{"compound": "4H-CSi", "system": "fluorine-silicon pair (Fᵢ–Si_C), at a hexagonal (h) C lattice site, total spin moment 1 μB in the 0 charge state and 0 μB in the -1 charge state", "method": "DD-r2SCAN", "remark": "one charge is never the lowest (negative U); such values missed their lab check", "lattice relaxation energy in charge state 0, starting from the relaxed structure of charge state -1 [eV]": 0.57, "Huang–Rhys S of the final charge state 0 after a vertical transition at the geometry of charge state -1": 12, "energy of the effective phonon mode at charge 0, 1D configuration coordinate for the 0/-1 transition [meV]": 44, "lattice relaxation energy in charge state -1, starting from the relaxed structure of charge state 0 [eV]": 0.74, "Huang–Rhys S of the final charge state -1 after a vertical transition at the geometry of charge state 0": 13, "energy of the effective phonon mode at charge -1, 1D configuration coordinate for the 0/-1 transition [meV]": 52}
{"compound": "alpha-Al2O3", "space_group": "R-3c", "system": "C on O's site next to a vacancy of O, net spin 0 μB at charge 0 and 1 μB at charge -1", "method": "HISS", "remark": "a lower electronic state was found; such values missed their lab check", "lattice relaxation energy in charge state 0, starting from the relaxed structure of charge state -1 [eV]": 1.47, "Huang–Rhys S of the final charge state 0 after a vertical transition at the geometry of charge state -1": 26, "energy of the effective phonon mode at charge 0, 1D configuration coordinate for the 0/-1 transition [meV]": 48, "lattice relaxation energy in charge state -1, starting from the relaxed structure of charge state 0 [eV]": 1.53, "Huang–Rhys S of the final charge state -1 after a vertical transition at the geometry of charge state 0": 28, "energy of the effective phonon mode at charge -1, 1D configuration coordinate for the 0/-1 transition [meV]": 47}